Relaxed structures from a DFT study of Bi on As's site at the As core of the Frank partial of vacancy type in GaAs (F-43m)

They can include metastable forms and reference structures, such as a clean host or a free molecule. Learned potentials proposed many of the starting structures, and made any amorphous part.

The defect in the dipole's cell (As307BiGa308, charge +1), relaxed in r2SCAN:
616
Lattice="21.3215 -21.2769 -1.8854 20.0624 21.2769 1.9412 0 0 16.0337" pbc="T T T"
As 23.965 -11.874 0.05
Ga 26.282 -11.038 0.028
As 26.288 -8.581 0.032
Ga 28.535 -7.616 0.006
As 33.067 -7.455 0.032
Ga 7.845 -6.662 0.043
As 28.51 -5.207 0.021
Ga 24.011 -4.544 0.041
As 7.896 -4.201 0.037
Ga 30.556 -3.885 0.034
Ga 10.279 -3.742 0.013
As 35.277 -3.736 0.049
Ga 3.345 -2.951 0.027
As 24.112 -2.11 0.04
Ga 29.545 -1.698 0.035
Ga 26.373 -1.221 0.021
As 3.485 -0.466 0.035
As 37.705 -0.357 0.047
As 19.099 -18.344 0.09
Ga 21.484 -17.58 0.093
As 21.577 -15.118 0.072
Ga 23.933 -14.337 0.06
Ga 16.945 -14.104 0.076
As 17 -11.638 0.07
Ga 19.346 -10.951 0.065
Ga 12.433 -10.407 0.075
As 19.379 -8.501 0.063
As 12.446 -7.952 0.085
Ga 21.702 -7.756 0.053
Ga 14.817 -7.396 0.059
Ga 35.272 -6.262 0.051
As 21.711 -5.31 0.054
As 14.855 -4.963 0.057
Ga 17.203 -4.329 0.068
Ga 37.635 -2.853 0.054
As 17.259 -1.91 0.087
Ga 19.574 -1.172 0.068
Ga 12.945 -0.557 0.144
Ga 15.01 2.139 0.235
As 12.663 1.759 0.903
Ga 9.466 7.574 1.792
As 7.342 6.21 1.947
As 14.093 7.655 1.924
As 9.528 10.031 1.876
As 16.305 11.027 1.95
Ga 11.682 11.332 1.913
Ga 27.445 -14.276 2.043
As 27.466 -11.778 2.043
Ga 29.682 -10.623 2.016
As 29.757 -8.16 2.031
Ga 25.148 -7.768 2.039
Ga 31.889 -6.789 2.04
As 25.151 -5.317 2.042
Ga 27.409 -4.388 2.024
As 31.887 -4.274 2.039
As 4.493 -3.834 2.031
Ga 6.88 -3.166 2.028
Ga 34.055 -2.935 2.046
As 27.734 -1.957 2.029
Ga 23.007 -1.246 2.047
As 7.104 -0.637 2.042
As 34.064 -0.307 2.039
Ga 4.764 0.324 2.038
Ga 38.944 0.453 2.049
Ga 31.878 0.992 2.028
As 22.998 1.181 2.045
Ga 25.305 1.956 2.03
As 4.945 2.826 2.015
As 32.156 3.476 2.02
Ga 7.34 3.648 2.033
Ga 34.541 4.029 2.023
As 25.305 4.364 2.021
As 18.545 4.526 2.045
Ga 27.651 4.93 2.018
Ga 20.832 5.306 2.026
As 34.65 6.516 2.012
As 27.725 7.364 2.003
As 20.845 7.743 1.992
Ga 30.105 7.865 2.006
Ga 23.158 8.479 1.995
Ga 16.338 8.586 1.963
As 30.123 10.323 1.997
As 23.179 10.92 1.981
Ga 25.518 11.596 1.986
Ga 18.611 11.868 1.963
As 25.544 14.04 1.976
As 18.633 14.323 1.954
Ga 20.972 15.106 1.964
As 21.038 17.565 1.957
As 22.666 -18.406 2.104
Ga 17.933 -17.493 2.093
As 25.108 -15.143 2.069
As 18.059 -15.014 2.08
Ga 20.42 -14.279 2.077
As 20.477 -11.816 2.068
As 13.547 -11.339 2.07
Ga 22.812 -11.046 2.056
Ga 15.901 -10.72 2.074
As 22.84 -8.588 2.054
As 15.924 -8.269 2.075
As 8.959 -7.569 2.054
Ga 18.273 -7.626 2.068
Ga 11.32 -6.995 2.079
As 18.299 -5.188 2.074
As 11.347 -4.524 2.102
Ga 20.615 -4.454 2.061
Ga 13.752 -4.132 2.068
As 20.7 -2.018 2.063
As 13.774 -1.736 2.124
Ga 16.14 -1.083 2.106
As 16.285 1.313 2.114
Ga 18.546 2.097 2.07
Ga 14.001 5.26 2.126
As 11.574 4.746 2.531
As 12.772 1.51 3.407
As 10.848 6.881 3.662
Ga 12.895 8.277 3.906
As 12.889 10.711 3.924
As 15.145 14.249 3.943
As 17.497 17.597 3.947
As 19.96 20.877 3.946
Ga 26.268 -11.036 4.047
As 26.278 -8.577 4.048
Ga 28.511 -7.583 4.027
As 33.073 -7.469 4.042
As 28.496 -5.184 4.037
Ga 24.016 -4.545 4.049
Ga 30.554 -3.883 4.04
As 35.277 -3.738 4.048
Ga 3.343 -2.959 4.029
Ga 29.545 -1.696 4.018
Ga 26.376 -1.227 4.044
As 3.469 -0.475 4.011
Ga 1.138 0.398 4.001
As 30.538 0.499 4.037
Ga 35.356 0.514 4.035
As 26.406 1.154 4.043
Ga 15.066 2.116 4.046
As 8.549 2.625 4.038
As 35.613 3.045 4.031
Ga 3.732 3.656 3.999
As 28.738 4.121 4.041
As 21.92 4.455 4.038
Ga 31.126 4.479 4.036
Ga 24.226 5.195 4.042
Ga 17.438 5.351 4.047
As 31.21 6.939 4.016
Ga 33.577 7.478 4.018
As 24.272 7.625 4
As 17.44 7.782 3.987
Ga 26.613 8.278 3.986
Ga 19.736 8.589 3.998
As 26.64 10.711 3.985
As 19.746 11.036 3.975
Ga 29.016 11.249 4
Ga 15.129 11.772 3.952
Ga 22.072 11.799 3.982
As 22.113 14.254 3.972
Ga 24.466 14.969 3.982
Ga 17.463 15.129 3.956
Ga 19.865 18.4 3.956
As 19.098 -18.345 4.102
Ga 21.484 -17.583 4.108
As 21.574 -15.12 4.085
Ga 23.928 -14.34 4.076
Ga 16.943 -14.11 4.082
As 23.956 -11.876 4.064
As 17 -11.644 4.075
Ga 19.347 -10.953 4.072
Ga 12.442 -10.405 4.065
As 19.381 -8.503 4.07
As 12.456 -7.954 4.056
Ga 21.704 -7.758 4.06
Ga 14.821 -7.378 4.089
Ga 7.857 -6.633 4.056
Ga 35.273 -6.264 4.057
As 21.715 -5.312 4.062
As 14.849 -4.941 4.102
Ga 17.201 -4.332 4.084
As 7.898 -4.157 4.058
Ga 37.634 -2.851 4.061
As 24.114 -2.112 4.053
As 17.282 -1.914 4.089
Ga 19.589 -1.166 4.067
Ga 12.717 -0.778 4.144
As 37.703 -0.355 4.051
Ga 8.23 0.124 4.143
As 19.579 1.264 4.1
Ga 21.875 2.021 4.053
As 15.177 4.509 4.09
Ga 10.268 -3.644 4.181
Ga 11.028 3.098 4.251
As 10.352 -1.219 4.805
Ga 28.62 1.83 4.798
Ga 9.554 7.324 5.788
As 9.595 9.874 5.832
As 7.341 6.15 5.9
As 13.993 7.524 5.94
Ga 11.682 11.308 5.926
Ga 27.487 -14.309 6.047
As 27.484 -11.802 6.035
Ga 29.712 -10.67 5.956
As 29.77 -8.191 6.003
Ga 31.888 -6.787 6.038
Ga 27.408 -4.379 6.044
As 31.887 -4.27 6.045
As 4.465 -3.847 6.04
As 27.753 -1.952 6.043
As 34.124 -0.338 6.047
Ga 4.654 0.342 6.028
Ga 31.936 0.872 6.038
Ga 25.233 1.915 6.038
As 4.944 2.824 5.997
As 32.153 3.412 6.029
Ga 7.369 3.602 6.016
Ga 34.526 4.019 6.033
As 25.346 4.345 6.028
Ga 27.676 5.064 6.024
Ga 20.813 5.295 6.043
As 34.648 6.507 6.025
As 27.711 7.461 6.011
As 20.858 7.737 5.998
Ga 30.108 7.883 6.014
Ga 16.249 8.516 5.981
Ga 23.17 8.485 6.002
As 30.132 10.336 6.007
As 23.187 10.926 5.988
As 16.28 10.979 5.962
Ga 25.531 11.589 5.995
Ga 18.588 11.844 5.975
As 25.56 14.042 5.988
As 18.622 14.306 5.963
Ga 20.963 15.096 5.972
As 21.034 17.558 5.962
As 22.683 -18.405 6.113
Ga 17.929 -17.491 6.101
As 25.13 -15.147 6.074
As 18.055 -15.012 6.089
Ga 20.414 -14.278 6.086
As 20.474 -11.815 6.077
As 13.54 -11.325 6.08
Ga 22.807 -11.043 6.067
Ga 15.901 -10.735 6.08
As 22.838 -8.585 6.065
As 15.929 -8.291 6.079
Ga 25.145 -7.761 6.051
As 8.972 -7.569 6.059
Ga 18.274 -7.634 6.078
Ga 11.359 -7.093 6.077
As 25.151 -5.311 6.054
As 18.3 -5.199 6.083
As 11.413 -4.664 6.085
Ga 20.613 -4.462 6.068
Ga 13.75 -4.01 6.103
Ga 6.833 -3.164 6.062
Ga 34.07 -2.95 6.053
As 20.683 -2.029 6.075
As 13.864 -1.566 6.147
Ga 22.992 -1.258 6.058
Ga 16.216 -1.033 6.094
As 6.915 -0.633 6.079
Ga 38.946 0.452 6.059
As 22.955 1.169 6.054
As 16.073 1.369 6.149
Ga 18.403 2.11 6.087
As 18.513 4.537 6.072
Ga 13.898 5.076 6.076
As 12.108 3.431 6.386
As 10.383 -1.183 7.338
Ga 28.621 1.832 7.271
As 10.701 6.859 7.844
Ga 12.827 8.199 7.938
As 12.872 10.662 7.936
Ga 26.282 -11.038 8.042
As 26.288 -8.581 8.048
Ga 28.535 -7.616 8.022
As 33.067 -7.456 8.049
As 28.509 -5.208 8.037
As 7.914 -4.166 8.048
Ga 10.279 -3.615 7.983
Ga 3.346 -2.955 8.045
Ga 26.378 -1.221 8.039
Ga 8.324 0.209 7.957
Ga 1.146 0.399 8.03
As 30.537 0.499 8.038
As 26.409 1.159 8.033
As 8.58 2.824 8.044
As 35.612 3.042 8.038
Ga 3.762 3.653 8.004
As 28.738 4.127 8.011
As 21.927 4.452 8.041
Ga 31.127 4.481 8.017
Ga 24.23 5.195 8.014
As 31.211 6.939 8.017
Ga 33.574 7.488 8.024
As 24.271 7.625 8.012
As 17.447 7.78 7.982
Ga 26.611 8.277 8.031
Ga 19.741 8.586 7.992
As 26.638 10.71 8.01
As 19.747 11.032 7.98
Ga 29.011 11.251 8.008
Ga 15.108 11.756 7.957
Ga 22.071 11.795 7.989
As 15.138 14.242 7.951
As 22.108 14.249 7.979
Ga 24.457 14.961 7.986
Ga 17.458 15.126 7.963
As 17.497 17.597 7.955
Ga 19.869 18.401 7.964
As 19.975 20.879 7.957
As 19.098 -18.344 8.106
Ga 21.483 -17.58 8.107
As 21.577 -15.118 8.088
Ga 23.932 -14.337 8.074
Ga 16.945 -14.105 8.094
As 23.964 -11.874 8.065
As 17.001 -11.64 8.088
Ga 19.347 -10.953 8.082
Ga 12.433 -10.408 8.092
As 19.382 -8.503 8.082
As 12.45 -7.954 8.102
Ga 21.703 -7.757 8.07
Ga 14.819 -7.392 8.076
Ga 7.864 -6.635 8.059
Ga 35.271 -6.263 8.067
As 21.713 -5.312 8.073
As 14.853 -4.96 8.078
Ga 24.013 -4.544 8.059
Ga 17.2 -4.331 8.085
Ga 30.555 -3.886 8.05
As 35.276 -3.737 8.066
Ga 37.634 -2.853 8.071
As 24.119 -2.11 8.058
As 17.262 -1.912 8.106
Ga 29.547 -1.698 8.051
Ga 19.576 -1.172 8.085
Ga 12.708 -0.59 8.113
As 3.479 -0.47 8.051
As 37.7 -0.357 8.064
Ga 35.355 0.512 8.06
As 19.58 1.259 8.059
Ga 21.875 2.019 8.058
As 15.114 4.522 8.12
Ga 17.39 5.351 8.081
Ga 14.962 2.119 8.242
Ga 10.728 4.352 8.163
As 12.607 1.74 8.894
Ga 9.467 7.568 9.802
As 14.092 7.655 9.942
As 9.529 10.027 9.891
Ga 11.681 11.33 9.929
Ga 27.447 -14.279 10.044
Ga 29.682 -10.623 10.029
As 29.757 -8.16 10.046
Ga 27.41 -4.389 10.042
As 4.498 -3.833 10.047
Ga 6.886 -3.163 10.049
As 27.735 -1.958 10.047
As 7.139 -0.646 10.02
Ga 4.789 0.322 10.025
Ga 31.877 0.992 10.046
Ga 25.305 1.956 10.047
As 4.96 2.822 10.025
As 32.156 3.475 10.037
Ga 7.37 3.61 10.034
Ga 34.541 4.027 10.04
As 25.306 4.364 10.037
Ga 27.651 4.93 10.034
Ga 20.829 5.307 10.042
As 7.352 6.187 9.953
As 34.651 6.513 10.029
As 27.725 7.364 10.019
As 20.846 7.745 10.009
Ga 30.105 7.866 10.023
Ga 23.16 8.484 10.012
Ga 16.337 8.584 9.98
As 30.123 10.324 10.014
As 23.186 10.927 9.997
As 16.305 11.026 9.966
Ga 25.526 11.609 10.003
Ga 18.61 11.867 9.98
As 25.561 14.056 9.993
As 18.633 14.322 9.971
Ga 20.973 15.105 9.981
As 21.038 17.564 9.973
As 22.667 -18.407 10.116
Ga 17.933 -17.493 10.11
As 25.109 -15.145 10.081
As 18.06 -15.015 10.097
Ga 20.42 -14.28 10.094
As 20.477 -11.817 10.085
As 27.467 -11.78 10.053
As 13.548 -11.341 10.085
Ga 22.813 -11.047 10.072
Ga 15.901 -10.719 10.09
As 22.841 -8.589 10.071
As 15.924 -8.268 10.091
Ga 25.149 -7.768 10.056
As 8.958 -7.563 10.071
Ga 18.273 -7.626 10.085
Ga 11.313 -6.971 10.072
Ga 31.889 -6.789 10.057
As 25.152 -5.317 10.06
As 18.299 -5.19 10.09
As 11.332 -4.493 10.074
Ga 20.614 -4.455 10.078
As 31.886 -4.274 10.056
Ga 13.739 -4.115 10.083
Ga 34.054 -2.935 10.063
As 20.706 -2.019 10.076
As 13.73 -1.72 10.081
Ga 23.011 -1.246 10.063
Ga 16.103 -1.076 10.094
As 34.064 -0.308 10.057
Ga 38.94 0.453 10.064
As 23 1.181 10.062
As 16.267 1.317 10.116
Ga 18.532 2.096 10.082
As 18.541 4.525 10.062
Ga 13.994 5.261 10.148
As 11.569 4.745 10.558
As 12.76 1.511 11.409
As 10.846 6.884 11.678
Ga 12.895 8.278 11.924
As 12.889 10.712 11.94
Ga 28.511 -7.583 12.043
Ga 3.347 -2.958 12.044
Ga 29.544 -1.696 12.035
As 3.475 -0.475 12.001
Ga 1.142 0.397 12.005
As 35.614 3.044 12.048
Ga 3.734 3.654 12.007
As 31.21 6.938 12.032
Ga 33.577 7.476 12.035
As 24.273 7.626 12.016
As 17.439 7.782 12.004
Ga 26.613 8.28 12.002
Ga 19.736 8.589 12.014
As 26.641 10.714 12.001
As 19.747 11.036 11.991
Ga 29.016 11.254 12.015
Ga 15.129 11.772 11.968
Ga 22.073 11.8 11.998
As 15.145 14.249 11.959
As 22.116 14.255 11.988
Ga 24.469 14.971 11.998
Ga 17.462 15.129 11.972
As 17.497 17.597 11.964
Ga 19.865 18.399 11.972
As 19.954 20.876 11.959
As 19.1 -18.345 12.118
Ga 21.486 -17.584 12.122
As 21.576 -15.121 12.101
Ga 23.93 -14.341 12.089
Ga 16.944 -14.109 12.099
As 23.957 -11.877 12.08
As 17 -11.644 12.091
Ga 19.347 -10.953 12.089
Ga 26.27 -11.038 12.06
Ga 12.44 -10.4 12.073
As 26.279 -8.579 12.063
As 19.381 -8.503 12.087
As 12.451 -7.948 12.053
Ga 21.704 -7.758 12.077
As 33.072 -7.468 12.059
Ga 14.816 -7.372 12.099
Ga 7.852 -6.635 12.076
Ga 35.273 -6.264 12.073
As 21.715 -5.313 12.079
As 28.496 -5.185 12.054
As 14.84 -4.933 12.112
Ga 24.016 -4.546 12.066
Ga 17.195 -4.327 12.094
As 7.892 -4.162 12.079
Ga 30.554 -3.883 12.058
As 35.277 -3.737 12.065
Ga 37.634 -2.851 12.078
As 24.113 -2.113 12.071
As 17.275 -1.909 12.072
Ga 19.584 -1.165 12.069
Ga 26.376 -1.227 12.061
Ga 12.707 -0.783 12.116
As 37.703 -0.356 12.068
Ga 8.239 0.118 12.119
As 30.538 0.499 12.055
Ga 35.357 0.513 12.052
As 26.406 1.153 12.06
As 19.574 1.265 12.109
Ga 21.871 2.021 12.066
Ga 15.055 2.117 12.053
As 8.548 2.622 12.064
As 28.738 4.12 12.058
As 15.174 4.509 12.109
As 21.921 4.455 12.052
Ga 31.126 4.479 12.053
Ga 24.227 5.196 12.057
Ga 17.436 5.351 12.065
Ga 10.263 -3.649 12.163
Ga 11.027 3.094 12.277
As 10.343 -1.229 12.667
Ga 28.62 1.83 12.815
Ga 9.55 7.331 13.797
As 9.593 9.879 13.847
As 7.333 6.165 13.909
Ga 11.682 11.309 13.942
Ga 29.711 -10.668 13.973
As 29.77 -8.189 14.02
Ga 4.64 0.338 14.023
As 4.931 2.823 14.01
As 32.153 3.412 14.046
Ga 7.342 3.627 14.016
As 25.346 4.345 14.043
Ga 27.675 5.064 14.039
As 34.648 6.507 14.042
As 13.991 7.522 13.958
As 27.711 7.462 14.026
As 20.859 7.737 14.015
Ga 30.108 7.884 14.03
Ga 16.248 8.516 13.998
Ga 23.17 8.485 14.018
As 30.131 10.338 14.022
As 23.186 10.925 14.005
As 16.279 10.979 13.978
Ga 25.53 11.588 14.011
Ga 18.589 11.844 13.991
As 25.557 14.04 14.005
As 18.622 14.306 13.979
Ga 20.964 15.097 13.987
As 21.037 17.558 13.978
As 22.68 -18.406 14.13
Ga 17.931 -17.492 14.118
As 25.128 -15.146 14.091
As 18.056 -15.012 14.106
Ga 20.416 -14.279 14.102
Ga 27.482 -14.303 14.063
As 20.474 -11.815 14.094
As 27.482 -11.798 14.052
As 13.537 -11.319 14.093
Ga 22.808 -11.044 14.084
Ga 15.899 -10.733 14.095
As 22.838 -8.586 14.082
As 15.925 -8.287 14.092
Ga 25.146 -7.763 14.068
As 8.972 -7.573 14.076
Ga 18.271 -7.631 14.092
Ga 11.364 -7.099 14.081
Ga 31.888 -6.787 14.055
As 25.151 -5.313 14.072
As 18.295 -5.195 14.095
As 11.406 -4.675 14.085
Ga 20.61 -4.461 14.083
Ga 27.407 -4.38 14.062
As 31.887 -4.269 14.062
Ga 13.744 -4.013 14.12
As 4.468 -3.844 14.059
Ga 6.838 -3.159 14.087
Ga 34.071 -2.95 14.07
As 20.674 -2.027 14.085
As 27.751 -1.952 14.062
As 13.89 -1.567 14.127
Ga 22.985 -1.258 14.072
Ga 16.238 -1.037 14.086
As 6.901 -0.616 14.074
As 34.125 -0.338 14.065
Ga 38.952 0.451 14.074
Ga 31.937 0.871 14.056
As 22.953 1.169 14.068
Ga 25.231 1.915 14.054
Ga 18.404 2.11 14.098
Ga 34.526 4.019 14.051
As 18.517 4.537 14.086
Ga 13.895 5.072 14.096
Ga 20.817 5.296 14.058
As 16.074 1.368 14.157
As 12.107 3.423 14.418
Ga 28.62 1.832 15.288
Bi 10.396 -1.095 15.445
As 10.693 6.874 15.859
Ga 8.143 0.349 16.014
Ga 1.15 0.398 16.047
As 26.407 1.159 16.049
Ga 3.755 3.655 16.02
As 28.737 4.127 16.027
Ga 31.127 4.481 16.034
Ga 24.231 5.194 16.03
As 31.21 6.94 16.033
Ga 33.573 7.491 16.04
As 24.27 7.624 16.028
As 17.452 7.789 15.998
Ga 12.828 8.202 15.954
Ga 26.611 8.275 16.047
Ga 19.746 8.59 16.008
As 12.871 10.664 15.952
As 26.637 10.708 16.027
As 19.748 11.036 15.997
Ga 29.011 11.249 16.024
Ga 15.108 11.757 15.974
Ga 22.072 11.797 16.005
As 15.138 14.243 15.968
As 22.107 14.25 15.995
Ga 24.455 14.962 16.002
Ga 17.459 15.127 15.979
As 17.499 17.598 15.971
Ga 19.871 18.402 15.98
As 19.983 20.879 15.97
As 30.536 0.499 16.055
Ga 35.358 0.512 16.077
As 19.58 1.259 16.073
Ga 21.875 2.018 16.073
As 8.524 2.896 16.065
As 35.614 3.042 16.055
As 15.133 4.538 16.133
As 21.928 4.452 16.057
Ga 17.406 5.362 16.095
Ga 10.723 4.379 16.174
